Calculated properties

Within ωB97M-V//ωB97X-D3(BJ), the gas-phase protolysis TaCp(CO)4 + HBr → TaBr(CO)4 + CpH is found to have an Eckart tunneling correction factor for the highest transition state at 100 °C of 1, an Eckart tunneling correction factor for the highest transition state at 200 °C of 1, an Eckart tunneling correction factor for the highest transition state at 300 °C of 1 and an Eckart tunneling correction factor for the highest transition state at 400 °C of 1. Within ωB97M-V//ωB97X-D3(BJ), the gas-phase protolysis WO2ClF + HF → WO2F2 + HCl is found to have an Eckart tunneling correction factor for the highest transition state at 100 °C of 1.2, an Eckart tunneling correction factor for the highest transition state at 200 °C of 1.1, an Eckart tunneling correction factor for the highest transition state at 300 °C of 1.1 and an Eckart tunneling correction factor for the highest transition state at 400 °C of 1.1. the gas-phase protolysis Ta(CH3O)(CH3)2Cl2 + CH3OH → Ta(CH3O)2(CH3)Cl2 + CH4 was studied in ωB97M-V//ωB97X-D3(BJ), where its Eckart tunneling correction factor for the highest transition state at 100 °C equals 2.7, its Eckart tunneling correction factor for the highest transition state at 200 °C equals 1.8, its Eckart tunneling correction factor for the highest transition state at 300 °C equals 1.5 and its Eckart tunneling correction factor for the highest transition state at 400 °C equals 1.4. the gas-phase reaction ZrF4 + HBr → ZrBrF3 + HF was studied in ωB97M-V//ωB97X-D3(BJ), where its Eckart tunneling correction factor for the highest transition state at 100 °C equals 1, its Eckart tunneling correction factor for the highest transition state at 200 °C equals 1, its Eckart tunneling correction factor for the highest transition state at 300 °C equals 1 and its Eckart tunneling correction factor for the highest transition state at 400 °C equals 1. Within ωB97M-V//ωB97X-D3(BJ), the gas-phase abstraction Rh(MeCp)(chd) + NH2 → Rh(cyclo[C(CH2)CHCHCHCH])(chd) + NH3 (chd: 1,3-cyclohexadiene) is found to have an Eckart tunneling correction factor for the highest transition state at 100 °C of 6.8, an Eckart tunneling correction factor for the highest transition state at 200 °C of 3.3, an Eckart tunneling correction factor for the highest transition state at 300 °C of 2.2 and an Eckart tunneling correction factor for the highest transition state at 400 °C of 1.8. the gas-phase silylation Cu(dmap)2 + Si2H6 → Cu(SiH3)(dmap) + SiH3OCH(CH2N(CH3)2)(CH3) (dmap: 1-dimethylamino-2-propoxide) was studied in ωB97M-V//ωB97X-D3(BJ), where its Eckart tunneling correction factor for the highest transition state at 100 °C equals 1, its Eckart tunneling correction factor for the highest transition state at 200 °C equals 1, its Eckart tunneling correction factor for the highest transition state at 300 °C equals 1 and its Eckart tunneling correction factor for the highest transition state at 400 °C equals 1. the gas-phase protonolysis Ni(acac)2 + HI → Ni(acac)I + Hacac (Hacac: acetylacetone (enol), acac: acetylacetonate) was studied in ωB97M-V//ωB97X-D3(BJ) (ωB97X-V for some structures), where its Eckart tunneling correction factor for the highest transition state at 100 °C equals 1, its Eckart tunneling correction factor for the highest transition state at 200 °C equals 1, its Eckart tunneling correction factor for the highest transition state at 300 °C equals 1 and its Eckart tunneling correction factor for the highest transition state at 400 °C equals 1. Within ωB97M-V//ωB97X-D3(BJ), the gas-phase reaction WOCl3F + HF → WOCl2F2 + HCl is found to have an Eckart tunneling correction factor for the highest transition state at 100 °C of 1.1, an Eckart tunneling correction factor for the highest transition state at 200 °C of 1.1, an Eckart tunneling correction factor for the highest transition state at 300 °C of 1 and an Eckart tunneling correction factor for the highest transition state at 400 °C of 1.